{"compound": "Co diffusion along the coincidence interface of Cu(111) with two sheets of 2H-MoS2", "system": "matched at 19:12 surface cells, rotated by 6.6°, MoS2 strained by -0.2% and -0.2%", "method": "RPBE+D4", "remark": "the same calculation in r2SCAN missed its lab check; an idealized interface", "energy penalty for substitutional occupancy by Co relative to its most stable state there [eV]": 0.00, "energy of the Co–vacancy complex on Cu sites above the most stable Co configuration there [eV]": 0.78, "Co interstitial(cy) energy relative to the Co ground-state configuration there [eV]": 0.17}